Simulation summary

1. wurtzite GaN in P63mc, Ca on Ga's site next to Mn on Ga's site, charge -1, spin 2, about Cs symmetry, nucleus: Mn with 4 N at 1.87 to 2.04 Å, part of the defect and with the most spin: r2SCAN on HSE06 geometries (remark: transition-metal guests' couplings missed their lab check; the orbital term is left out, and may be large) isotropic ⁵⁵Mn HFC a_iso -68.7 MHz, uniaxial hyperfine parameter b of manganese-55 (defined by A∥ = a + 2b) 17.9 MHz
2. zircon-type HfSiO4, complex formed by Si on the Hf site and Y at the Hf position, charge -2, spin 1/2, about C1 symmetry, nucleus: O with 1 Si at 1.59 Å and 1 Hf at 2.08 Å, 2.72 Å from the atom with the most spin: hybrid DFT (HSE06) p-projected spin magnetization within the atom's PAW sphere 0.025 electrons
3. indium zinc oxide (amorphous, 5 In per 1 Zn), O atom (of a hydroxyl; neighbours In at 2.13 Å (which has 6 O), In at 2.29 Å (5 O), In at 2.36 Å (6 O); H at 0.968 Å; 0.97 Å from the defect) at interstitial H (charge +1; as a hydroxyl; nearest metals In at 2.5 Å, In at 2.6 Å, In at 2.7 Å, In at 2.8 Å and In at 3.2 Å): LAK on r2SCAN geometries (remark: such values missed their lab check; a learned potential made the glass) ¹⁷O quadrupolar coupling constant C_Q -6.76 MHz, ηQ 0.54
4. In2O3 in the amorphous state, O atom (neighbours In at 2.15 Å (which has 5 O), In at 2.22 Å (6 O), In at 2.23 Å (5 O), In at 2.33 Å (6 O)), quenched structure 5, no defects, broadening of 1 eV, energy axis shifted so the ZnO peak matches experiment: r2SCAN with half a core hole (remark: such values missed their lab check; a learned potential made the glass) rising-edge energy at 0.25 Mb in the O K-edge absorption spectrum 531.42 eV, E_centroid (O K-edge XAS, 528–548 eV) 537.83 eV, energy position of peak 1 of 4 in the O K-edge X-ray absorption near-edge structure 533.7 eV, energy of the 2nd of 4 peaks in the O K-edge XANES 535.5 eV, O K-edge photoabsorption peak location (no. 3 of 4) 537.7 eV, position of the 4th of 4 absorption peaks at the O K edge 540.5 eV
5. NbSi2 in P6222, free-standing 0.59 nm diameter [2-1-10] nanowire, 9 atoms per repeat, as Nb3Si6, 300 K, current along the wire: DFT (r2SCAN) (remark: not checked against measurements; partly reconstructed from the ideal cut; magnetic here, unlike the bulk, perhaps spuriously; functionals differ widely on its moments; another spin state competes) ballistic Landauer conductance 2.09 G₀, ballistic Landauer conductance per cross-sectional area G/A 0.590 ×10¹⁵ S/m², specific ballistic conductance (G/A) divided by its bulk value 1.65, conductivity normalised by its bulk value at the same constant τ 1.82, percentage of ballistic conductance carried by majority-spin electrons 51 %
6. an O vacancy in amorphous Ga-Zn oxide (Ga:Zn = 5:1), 174-atom sample no. 4: DD-PBE0 (remark: a learned potential made the glass; not checked against measurements) E_CBM − ε(+2/0), each charge state in its own ground-state site 1.07 eV
7. neodymium-doped wurtzite GaN (33.3% of cation sites), cell and ions relaxed to zero stress, one Ga32Nd16N48 SQS cell, single ferroelectric domain: r2SCAN+rVV10 clamped-ion piezoelectric stress constant e33 -0.96 C/m², e33, ionic part 2.19 C/m², clamped-ion elastic constant C33 323 GPa
8. the gas-phase dissociative electron attachment e⁻ + GeMe2(tBu) → GeMe2⁻ + tBu: CCSD(T)//ωB97X-D3(BJ) (remark: not checked against measurements) thermodynamic threshold energy at 0 K 1.27 eV